Simulation summary

| Compound | Symmetry | Theory | Result |
|---|---|---|---|
| Ba$_{2}$Te$_{2}$S$_{5}$ | P$\bar{1}$, #2 | hybrid DFT (HSE06) | computed band gap 1.14 eV |
| Ca$_{2}$Mn$_{3}$CuGe$_{4}$ | P$\bar{4}$m2, #115 | DFT (r2SCAN) | electrons per atom (filled shells, Ge 4p) 3.6; band centre from the Fermi level (filled shells, Ge 4p) -3.00 eV |
| TaNb$_{2}$B$_{2}$ | P4/mbm, #127 | DFT (r2SCAN) | shear modulus 186 GPa; Young's modulus 450 GPa; Poisson ratio 0.21; density 10.2 g/cm³; hydrostatic bulk modulus 255 GPa; universal anisotropy index 0.05 |
| CsCdGaBr$_{4}$ | P2$_{1}$/m, #11 | hybrid DFT (HSE06) | computed least direct gap 3.64 eV; computed band gap with spin-orbit coupling 3.62 eV |
| perovskite-type LuRh$_{3}$B | - | DFT (r2SCAN) | bulk modulus 204 GPa |
| Au$_{2}$Zn$_{2}$Sn | P4/mbm, #127 | DFT (r2SCAN) | states at the Fermi level per eV per atom of its element (Au 5d) 0.079; states at the Fermi level per eV per atom of its element (Zn 3d) 0.007; states at the Fermi level per eV per atom of its element (Sn 5s) 0.068; states at the Fermi level per eV per atom of its element (Sn 5p) 0.51 |
| Ca$_{4}$Tl$_{3}$Sn | P4/mmm, #123 | DFT (r2SCAN) | unscreened plasma energy of free electrons 6.07 eV; least unscreened plasma energy over polarisations 5.69 eV; lowest plasmon 10.75 eV; plasmonic quality −ε1/ε2 at 633 nm 1.8; sunlight absorbed by an opaque piece 26 %; daylight through a 10 nm film 50 % |
| Zr2RhGe | Pmc21 | DFT (r2SCAN) | nearest neighbours (Rh–Ge) 2.66 Å; nearest neighbours (Zr–Rh) 2.72 Å |
| LaPt$_{3}$Ge | Cmcm, #63 | DFT (r2SCAN) | elastic constant (C11) 194 GPa; elastic constant (C12) 153 GPa; elastic constant (C13) 124 GPa; elastic constant (C22) 199 GPa; elastic constant (C23) 111 GPa; elastic constant (C33) 239 GPa |
| MoMn$_{5}$ | F$\bar{4}$3m, #216 | DFT (r2SCAN) | unscreened plasma energy of free electrons 2.59 eV; lowest plasmon 10.38 eV; plasmonic quality −ε1/ε2 at 633 nm 0.06; sunlight absorbed by an opaque piece 36 %; daylight through a 10 nm film 13 %; mean interband ε2 from 800 to 2500 nm 53 |
| Fe$_{10}$O$_{11}$ | P$\bar{1}$, #2 | r2SCAN+U | elastic constant (C24) -19.5 GPa; elastic constant (C25) 3.5 GPa; elastic constant (C26) 3.7 GPa; elastic constant (C34) -0.3 GPa; elastic constant (C35) 3.5 GPa; elastic constant (C36) 9.3 GPa |
| Sc$_{2}$MgAg$_{6}$ | C2/m, #12 | DFT (r2SCAN) | width of hyperbolic range 0.00 eV; mean interband ε2 from 800 to 2500 nm 27 |